First-principles data

With DFT-r2SCAN, we obtain for Na4SiCN4 [C2/m] a crystal density of 2.185 g/cm^3, an average nearest-neighbor distance ⟨d_NN⟩ of 1.804 Å, a lattice parameter a of 11.41 Å, a cell length b of 5.028 Å, a length of lattice vector c of 5.002 Å and a conventional unit-cell parameter β of 95.11 degrees. Calculations on tetragonal MgIn2ZrN4 (magnesium indium zirconium nitride) [I-42m] with MACE-MPA-0 (machine-learned potential) yield a cell volume per atom of 15 Å³ per atom. Calculations on rhombohedral CaTlSCl [R3m] with rVV10 yield a compression modulus of 29 GPa. Calculations on orthorhombic CoB (cobalt boride) [Pnma] (shear strain of +4.5% between the [001] and [010] directions) with DFT-r2SCAN yield a lowest zone-center optical phonon frequency (negative if imaginary) of 191.6 1/cm.